First-principles data

compound	space group	theory	estimated depth of the Eu²⁺ 5d level below the conduction band minimum [eV]
Br1 K1	P4_2/mmc	r²SCAN+U ΔSCF estimate	2.01